DFT results

TlCdClF2 [P4mm] | rev-vdW-DF2 | theoretical band gap of the free-standing monolayer: 1.27 eV
Mn5BiTe8 [P3m1] | HSE06 | theoretical Eg^dir: 1.01 eV
MnNaRb2Cl6 [I4/m] | r²SCAN+U | total magnetic moment per atom: 0.4 μB/atom
IrLu2O6 [P312] | r2SCAN | theoretical band-gap energy: 0.5 eV
AuEuP [P63/mmc] | r2SCAN | site magnetic moment (max.): 6.84 μ_B | μ_0M_s: 1.24 T | absolute value of the spin polarization at EF: 88 % | FM stabilisation energy against the most favourable competing order: 12 meV per magnetic atom
defect chalcopyrite Ga2HgS4 | an optimally tuned hybrid (PBE-based, with a spin-orbit correction) | theoretical difference between the minimum direct gap and the fundamental gap with the optimally tuned hybrid functional: 0.00 eV
V2P2O7 [C2/m] | r²SCAN+U | site magnetic moment (max.): 2.27 μ_B | μ_0M_s: 0.00 T | FM stabilisation energy against the most favourable competing order: -25 meV per magnetic atom
CdHgSe2 [P-4m2] | r²SCAN+rVV10 | average volume per atom: 29 Å³ per atom
SnCoMn2 [Pmm2] | PBE | enthalpy of formation: 0.1 eV/atom
RbTlH2 [Cmcm] | r2SCAN | theoretical band-gap energy: 0.0 eV
IrNa2Si3 [P63/mmc] | PBE | total magnetic moment per atom: 0.0 μB/atom
FeSr3O5 [Immm] | r²SCAN+U | average volume per atom: 14 Å³ per atom